Simulation summary

cation-codoped polar orthorhombic HfO2 containing Y (6.25% of cation sites) and Nb (6.25% of cation sites), (001)-oriented film at 0% biaxial strain, single Hf28Y2Nb2O64 special quasirandom structure, lowest unconstrained polarization-switching path found for 32 formula units by DFT (LDA) (remark: not checked against measurements) => polarization switching barrier 39.0 meV per formula unit
cation-codoped polar orthorhombic HfO2 containing Ca (3.12% of cation sites) and Ta (6.25% of cation sites), zero stress, single Hf29Ta2CaO64 SQS, homogeneous polarization switching via Pbcm, O ions crossing the cation planes by HSE06 on r2SCAN+rVV10 geometries (remark: not checked against measurements) => polarization switching barrier 193.1 meV per formula unit
wurtzite-type AlN with strontium substituted on 8.33% and hafnium on 8.33% of the cation sites, unstressed, one Al40Sr4Hf4N48 SQS, +P to −P along the lowest unconstrained path located, 48 f.u. switched by DFT-r2SCAN (remark: not checked against measurements) => polarization switching barrier 71.5 meV per formula unit
polar orthorhombic (Pca21) HfO2 with Y on 12.5% of the cation sites and compensating vacancies on 3.12% of the O sites, (001) film at 0% biaxial strain, one quasi-random Hf28Y4O62 cell, uniform polarization reversal with the polar and spacer layers swapping roles by r2SCAN+rVV10 (remark: not checked against measurements) => polarization switching barrier 50.2 meV per formula unit, energy of the polarization-reversed state with respect to the starting state, for a fixed dopant arrangement 42.2 meV per formula unit, half of the polarisation reversal 2P_s along the c-axis 42.7 μC cm⁻²
wurtzite ZnO with Na on 25% of the cation sites and Al on 25% of the cation sites, stress-free, one quasi-random Zn24Na12Al12O48 cell, lowest unconstrained path found for polarization reversal in 48 formula units by DFT-r2SCAN (remark: not checked against measurements) => polarization switching barrier 20.0 meV per formula unit
HfO2:Ce (Pca2₁, Ce on 12.5% of cation sites), film orientation (001), biaxial strain +2%, one Hf28Ce4O64 SQS, switching path: uniform, via tetragonal by DFT (LDA) (remark: not checked against measurements; the tetragonal structure is distorted) => polarization switching barrier 49.5 meV per formula unit, energy of the polarization-reversed state with respect to the starting state, for a fixed dopant arrangement 2.7 meV per formula unit, half of the polarisation reversal 2P_s along the c-axis 45.6 μC cm⁻²
hexagonal wurtzite GaN having Mg on 18.8% of its cation sites and compensating vacancies on 6.25% of its N sites, fully relaxed, one Ga39Mg9N45 SQS, uniform switching through the layered hexagonal (P6_3/mmc) structure by r2SCAN+rVV10 (remark: not checked against measurements; a structure wasn't relaxed in its final electronic state; a structure has almost no gap, so the k-mesh may be too coarse) => polarization switching barrier 317.6 meV per formula unit, energy of the polarization-reversed state with respect to the starting state, for a fixed dopant arrangement 4.7 meV per formula unit
wurtzite-type AlN with beryllium substituted on 4.17% and titanium on 4.17% of the cation sites, unstressed, one Al44Be2Ti2N48 SQS, +P to −P along the lowest unconstrained path located, 48 f.u. switched by r2SCAN+rVV10 (remark: not checked against measurements) => polarization switching barrier 83.6 meV per formula unit
wurtzite ZnO doped with 8.33% Cd on the cation sites, (0001) layer under equibiaxial strain of -2%, one Zn44Cd4O48 special quasi-random cell, domain-wall-free polarity inversion through the h-BN-like layered structure by DFT (LDA) (remark: not checked against measurements) => polarization switching barrier 348.6 meV per formula unit, energy of the polarization-reversed state with respect to the starting state, for a fixed dopant arrangement 0.0 meV per formula unit, half of the polarisation reversal 2P_s along the c-axis 95.4 μC cm⁻²
polar Pca2₁ phase of HfO2 with 3.12 cat.% Mg and compensating vacancies on 1.56% of O sites, (001) layer under equibiaxial strain of +2%, one Hf31MgO63 special quasi-random cell, domain-wall-free switching through Pbcm with oxygen displaced across the cation layers by DFT-PBEsol (remark: not checked against measurements) => polarization switching barrier 164.6 meV per formula unit, energy of the polarization-reversed state with respect to the starting state, for a fixed dopant arrangement 0.0 meV per formula unit, half of the polarisation reversal 2P_s along the c-axis 69.1 μC cm⁻²
ferroelectric orthorhombic (Pca2_1) ZrO2 with 1.56% uncompensated oxygen vacancies (per O site), (111) film, 0% biaxial strain, Zr32O63 supercell, uniform switching with O crossing the cation planes via Pbcm by r2SCAN+rVV10 (remark: not checked against measurements) => polarization switching barrier 125.1 meV per formula unit, energy of the polarization-reversed state with respect to the starting state, for a fixed dopant arrangement 0.1 meV per formula unit, half of the polarisation reversal 2P_s along the c-axis 65.4 μC cm⁻², spontaneous polarization along the film normal 38.2 μC cm⁻²
wurtzite-type GaN with zinc substituted on 16.7% and titanium on 16.7% of the cation sites, (0001) layer under equibiaxial strain of +2%, one Ga32Zn8Ti8N48 special quasi-random cell, domain-wall-free polarity inversion through the h-BN-like layered structure by DFT (LDA) (remark: not checked against measurements) => polarization switching barrier 302.8 meV per formula unit, energy of the polarization-reversed state with respect to the starting state, for a fixed dopant arrangement -0.8 meV per formula unit, half of the polarisation reversal 2P_s along the c-axis 124.3 μC cm⁻²